formula & space group & case & method & remark & result \\
\hline
cubic K3SF & Pm-3m & - & HSE06 & - & theoretical band gap E_g 3.41 eV \\
KAg2PO4 & I-42m & - & PBEsol & - & volume per atom 14.1 A^3/atom \\
orthorhombic TaW3Cu2 & Cmmm & under uniaxial strain of +1.5% in the [010] direction & HSE06 & - & theoretical band gap E_g 0.00 eV \\
cubic IrSn2 & Fm-3m & ε_biax = +1.5% in the (110) plane & r2SCAN & - & D(E) averaged from about 0.2 eV below to about 0.2 eV above E_F 0.407 states/eV per atom; mean Fermi velocity ⟨v_F⟩ 7.743 10⁵ m/s; E(ε) − E(0) 3.665 meV per atom; avg. in-plane stress (+ = tension) 2.100 GPa \\
rhombohedral ZnIn2SnO6 & R3 & - & MACE-MPA-0 (machine-learned potential) & without LO-TO splitting & highest-frequency Γ mode without LO–TO splitting 595 cm-1 \\
Rb2CuPo2 & Ibam & +1.5% biaxial strain in the (001) plane, other dimensions held & PBEsol & - & theoretical band gap E_g 0.00 eV \\
trigonal MoW2Se3Te3 & P3m1 & - & SCAN+rVV10 & - & volume per atom 23.0 A^3/atom \\
trigonal NbVBr6 & P-31m & - & rev-vdW-DF2 & - & D(E) averaged from about 0.2 eV below to about 0.2 eV above E_F 0.983 states/eV per atom; DOS spin polarization near E_F 6.28 %; maximum local spin moment 2.087 μ_B \\
monoclinic Sb2STe2 & P2/m & - & HSE06+D3 & - & minimum first-shell distance around Sb 2.615 Å; first-shell Sb bond distance (max.) 3.212 Å \\
rhombohedral Hf3Te2Se & R32 & - & r2SCAN & - & Hill-averaged shear modulus G_H 65.79 GPa; Hill-averaged Young's modulus 165.9 GPa; c11 163.6 GPa; c12 72.71 GPa; c13 92.90 GPa; c33 215.3 GPa \\
Sc4AsTeSeS & P2/m & - & SCAN & - & D(E) averaged from about 0.4 eV below to about 0.4 eV above E_F 0.459 states/eV per atom \\
C14H12CoN2O10 & P-1 & - & LDA & - & maximum local spin moment 2.557 μ_B \\